diamond cubic Si [Fd-3m], nearest-neighbor Se(Si)–Se(Si) pair, spin state with total moment 0 μB for defect charge +2 and 1 μB for defect charge +1 | DFT-HSE06 (remark: such values missed their lab check) | emission width at 0 K (electron capture at charge +2): 0.05 eV | emission width at 0 K (hole capture at charge +1): 0.06 eV
the gas-phase reaction Al(hfac)Cl2 → Al(hfac)Cl + Cl, hfac: hexafluoroacetylacetonate | r2SCAN-D4//PBE0-D3(BJ) (remark: not checked against measurements) | reaction enthalpy at 298 K: 437.1 kJ/mol
gaseous MoO(OSi(OSiH3)3)Br2F | ωB97X-D3(BJ) | dipole moment: 3.09 D
InGaZnO4 in a low-density amorphous state at 5.24 g/cm³, O atom (bonded to 1 In, 1 Ga and 2 Zn; to 2 In and 2 Zn without the defect; 2.39 Å from the defect) at an O vacancy (charge 0; the missing O was bonded to 2 Ga and 1 Zn; nearest metals Zn at 1.5 Å, Ga at 1.5 Å, Ga at 2.6 Å, In at 3.3 Å and In at 3.8 Å) | DFT-r2SCAN (remark: such values missed their lab check; a learned potential made the glass; includes a lasting rearrangement of the glass; the sign means little, as η is near 1) | quadrupole coupling C_Q of ¹⁷O: 2.24 MHz | field-gradient asymmetry η: 0.93